Simulation summary

| formula | space group | case | lab value | method | EA [eV] |
|---|---|---|---|---|---|
| low cristobalite (O2Si) | - | (100) surface plane, 7.6 Å thick | O2Si (amorphous): electron affinity 0.9 eV (298 K) | DFT-PBE | 2.49 |
| ordered Sn0.25Si0.75C | P3m1 | (11-20) surface plane, 6.4 Å thick | - | DFT-PBEsol | 4.56 |